Calculated properties

Q: What does GGA-PBEsol give for the (110) surface of VWFe2 (space group P4/mmm) (5.8 Å film) (remark: doubtful)?
A: The magnetic moment is 0.18 μB per atom.

Q: What does HSE give for the (100) facet of Pt2Ni (space group I4/mmm) (6.8 Å thick)?
A: The magnetic moment is 0.69 μB per atom.

Task: estimate the HSE result for MgCeSn2 (space group I-42m).
Answer: magnetic moment 0.25 μB per atom

Q: What does GGA-PBEsol give for the (10-10) surface of Ti6CoS2 (space group P-62m) (11.6 Å film)?
A: The magnetic moment is 0.10 μB per atom.